First-principles data

According to GGA-PBEsol, a (100) film of SmCoGe (about 11 Å thick, with Pb for the outermost Ge) (remark: doubtful) has a DOS near E_F (about ±0.2 eV) of 3.434 states/eV per atom, a spin polarization near the Fermi level of 84.14 % and a largest atomic spin magnetic moment of 5.571 μB.
At the HISS level, the (110) face of monoclinic intermetallic In5Sn6 (C2/m, no. 12) (slab thickness = 16.2 Å) shows a DOS near E_F (about ±0.2 eV) of 0.392 states/eV per atom.
At the r²SCAN level, the (001) surface of NbNi2 (I4/mmm) (3.9 Å film) shows a DOS near E_F (about ±0.2 eV) of 1.347 states/eV per atom.
At the OFR2 level, monoclinic intermetallic Ni7In3 (C2/m, no. 12) shows a DOS near E_F (about ±0.2 eV) of 0.785 states/eV per atom.
At the r²SCAN level, a (10-11) surface slab of intermetallic IrPd2Sn4 (about 11 Å thick, orientation given in the ordered crystal's axes, with lead in place of the outermost tin) shows a DOS near E_F (about ±0.2 eV) of 0.454 states/eV per atom.
At the HSE level, a (100) surface slab of intermetallic TaCo2Ni (roughly 9 angstroms thick) shows a DOS near E_F (about ±0.2 eV) of 0.279 states/eV per atom, a spin polarization near the Fermi level of -6.76 % and a largest atomic spin magnetic moment of 1.990 μB.
At the HSE level, a (10-10) surface slab of intermetallic Pd6InBi2 (about 13 Å thick, orientation given in the ordered crystal's axes, with silver in place of the outermost palladium) shows a DOS near E_F (about ±0.2 eV) of 0.380 states/eV per atom.
According to PBEsol+SOC, Cr4Al (I4/m) has a DOS near E_F (about ±0.2 eV) of 0.641 states/eV per atom.
According to WC, the (110) face of tetragonal intermetallic Y5CuIn4 (P4/mmm, no. 123) (slab thickness = 4.9 Å) has a DOS near E_F (about ±0.2 eV) of 1.016 states/eV per atom.
According to HSE12s, the (110) face of cubic intermetallic MgZrPtAg (F-43m, no. 216) (slab thickness = 4.6 Å) has a DOS near E_F (about ±0.2 eV) of 0.749 states/eV per atom.
At the HSE level, orthorhombic intermetallic SrMg2Au (Cmcm, no. 63) shows a DOS near E_F (about ±0.2 eV) of 0.458 states/eV per atom.
At the WC level, the (101) face of tetragonal intermetallic Sc3Cu2Al (P4/mmm, no. 123) (slab thickness = 6.1 Å) (remark: doubtful) shows a DOS near E_F (about ±0.2 eV) of 1.087 states/eV per atom.